First-principles data

| Formula | Symmetry | Functional | Theoretical minimum direct band gap [eV] | Theoretical band gap in the presence of spin-orbit coupling [eV] |
|---|---|---|---|---|
| trigonal RbMgUBr6 | #163 | r2SCAN+U | 2.51 | 2.21 |